[r2SCAN meta-GGA] Pd-Sn compound Pd₄Sn (Fdd2): average Bader volume of Pd = 16.1 Å^3, average Bader volume of Sn = 15.6 Å^3
[r2SCAN meta-GGA] La-Y-In compound La₃Y₄In₄ (Immm): average Bader volume of La = 29.7 Å^3, average Bader volume of Y = 21.3 Å^3, average Bader volume of In = 45.3 Å^3
[r2SCAN meta-GGA] Bi₄(BO₃)₄(O₂) (P-1): average Bader volume of Bi = 19.2 Å^3, average Bader volume of B = 1.5 Å^3, average Bader volume of O = 14.7 Å^3
[r2SCAN meta-GGA] Y₆ZnS₄ (yttrium zinc sulfide) (Cmcm): average Bader volume of Y = 17.9 Å^3, average Bader volume of Zn = 37.9 Å^3, average Bader volume of S = 26.9 Å^3
[r2SCAN+rVV10] Rb₂NaAgSe₂ (rubidium sodium silver selenide) (Ibam): average Bader volume of Rb = 29.5 Å^3, average Bader volume of Na = 9.6 Å^3, average Bader volume of Ag = 22.1 Å^3, average Bader volume of Se = 40.8 Å^3
[r2SCAN meta-GGA] Au2AgAl (Imm2): average Bader volume of Au = 21.1 Å^3, average Bader volume of Ag = 16.5 Å^3, average Bader volume of Al = 8.1 Å^3
[r2SCAN meta-GGA] Sc₄TeS₂ (Cmcm): average Bader volume of Sc = 13.4 Å^3, average Bader volume of Te = 37.8 Å^3, average Bader volume of S = 25.6 Å^3
[r2SCAN+rVV10] C14H24Br3CoN4 (P-1): average Bader volume of N = 10.9 Å^3, average Bader volume of H = 6.1 Å^3, average Bader volume of Co = 8.1 Å^3, average Bader volume of C = 8.5 Å^3, average Bader volume of Br = 37.1 Å^3
[r2SCAN meta-GGA] Ca-Cu-Ga-Al compound Ca₂Cu₃GaAl₄ (P-4m2): average Bader volume of Ca = 14.0 Å^3, average Bader volume of Cu = 25.4 Å^3, average Bader volume of Ga = 25.3 Å^3, average Bader volume of Al = 13.1 Å^3
[r2SCAN meta-GGA] Ca2CuAu3Sn4 (P-4m2): average Bader volume of Ca = 15.6 Å^3, average Bader volume of Cu = 17.8 Å^3, average Bader volume of Au = 29.0 Å^3, average Bader volume of Sn = 24.7 Å^3
[r2SCAN meta-GGA] RbFe₂S₃ (rubidium iron sulfide) (Cmcm): average Bader volume of Rb = 28.5 Å^3, average Bader volume of Fe = 11.7 Å^3, average Bader volume of S = 31.1 Å^3
[r2SCAN meta-GGA] Y2FeIr4Ge3 (P-4m2): average Bader volume of Y = 14.9 Å^3, average Bader volume of Fe = 12.0 Å^3, average Bader volume of Ir = 22.5 Å^3, average Bader volume of Ge = 14.4 Å^3